Calculated properties

HISS run on tetragonal intermetallic Hf₂FeIn(110) surface [#123], thickness t = 10.7 Å finished: electronic DOS in a window of about ±0.2 eV centered on the Fermi energy = 0.467 states/eV per atom
DFT-PBEsol run on Ti2NiAl3 [P63/mmc], (10-10) surface, 8.8 Å film finished: electronic DOS in a window of about ±0.2 eV centered on the Fermi energy = 1.046 states/eV per atom, spin polarization ratio near the Fermi energy = -2.91 %, maximum local spin moment = 0.482 μ_B